r²SCAN predicts that triclinic Hf2ON2 in No. 1 has an electron effective mass me* at 16° to [101] of 0.67 m0, an electron effective mass me* at 8° to [1−1−1] of 0.69 m0 and an electron effective mass me* at 19° to [110] of 0.72 m0.
r²SCAN gives anticotunnite Li2S an electron effective mass along a of 0.61 m0, an effective electron mass in the b direction of 0.72 m0 and an effective electron mass in the c direction of 2.0 m0.
r²SCAN predicts that monoclinic Ag8TeSe2 in No. 8 has a Vzz(Te) of -8.54 ×10²¹ V/m², an EFG asymmetry parameter η at the Te site of 0.75, a Vzz(Se) of 13.1 ×10²¹ V/m² and an EFG asymmetry parameter η at the Se site of 0.94.
r²SCAN predicts that Sr3AgGa3 in C2/m has a Vzz(Ag) of 11.6 ×10²¹ V/m² and an EFG asymmetry parameter η at the Ag site of 0.28.
r²SCAN gives orthorhombic PaBa2O4 in No. 55 a μ_Ba of 0.05 Bohr magnetons and a μ_Pa of 0.23 Bohr magnetons.
r²SCAN+rVV10 gives monoclinic MoV2Te6 in No. 12 an intraband plasma frequency of 1.13 eV, an rms electron group velocity at EF of 2.08 ×10⁵ m/s, a λ × ρ0 of 91.7 ×10⁻¹⁶ Ω m², a lowest Drude plasma frequency of 0.92 eV, a ħω_p (max) of 1.34 eV and a ρλ product along the best axis of 69.1 ×10⁻¹⁶ Ω m².
r²SCAN gives monoclinic Ag5YbBa2S6 in No. 12 a Vzz(Ba) of 1.54 ×10²¹ V/m², an EFG asymmetry parameter η at the Ba site of 0.77, an unsigned quadrupole coupling constant (QCC) of Ba of 8.81 MHz and a highest-frequency Ba NQR line of 4.82 MHz.
r²SCAN predicts that tetragonal TiMg in No. 129 has a cell volume per atom of 19.4 A^3/atom.